{"compound": "MgCdS2", "space_group": "P-4m2", "method": "G0W0 with spin-orbit coupling", "calculated band gap [eV]": 3.73}
{"compound": "triclinic K₃SbO", "space_group": "P1", "system": "H interstitial defect", "method": "the study of a defect (r²SCAN, against HSE06's band edges)", "defect's formation energy in mid-gap, under the growth that favours it [eV]": 0.77}
{"compound": "rhombohedral Ag₂MnCrSe₄", "space_group": "R3m", "method": "r²SCAN+rVV10", "remark": "the magnetic order is undecided", "net moment [μB per atom]": 0.88}
{"compound": "tetragonal Li₂PrGe₂", "space_group": "I4/mmm", "method": "DFT (r2SCAN)", "energy of formation [eV per atom]": -0.66}
{"compound": "monoclinic GdSb₁₁As₁₂Te₃₆", "space_group": "Cm", "method": "r²SCAN+rVV10", "energy of formation [eV per atom]": -0.11}
{"compound": "orthorhombic Ba₅Ta₈Te₉", "space_group": "Cmmm", "method": "DFT (r2SCAN)", "energy of formation [eV per atom]": -1.07}
{"compound": "orthorhombic Ba₂Ti₃TaAs₄O₂", "space_group": "Pmmm", "method": "DFT (r2SCAN)", "remark": "the magnetic order is undecided", "largest atomic moment [μB]": 0.34, "magnetisation [T]": 0.00, "size of the spin polarisation at Fermi level [%]": 0.00, "lead of parallel spins over the best other order [meV per magnetic atom]": -4}
{"compound": "Sc2Te3", "space_group": "C2/m", "system": "(010) surface", "method": "the study of adsorption in HSE06+D4 (starting from r²SCAN's structures)", "adsorption energy of CO by HSE06+D4 [eV]": -0.73}
{"compound": "cubic W₃Os₂SiC", "space_group": "Fd3̄m", "method": "DFT (PBEsol)", "volume [Å³ per atom]": 13.1}
{"compound": "hexagonal BiAl₂O₃F₃", "space_group": "P6₃cm", "method": "hybrid DFT (HSE06)", "calculated least direct gap [eV]": 6.38}
{"compound": "tetragonal ScHfN₂", "space_group": "P4/nmm", "method": "DFT (r2SCAN)", "net moment [μB per atom]": 0.00}
{"compound": "TiV47Ga15BC16", "space_group": "P1", "system": "(011) surface", "method": "DFT (r2SCAN)", "surface energy [J/m²]": 2.51}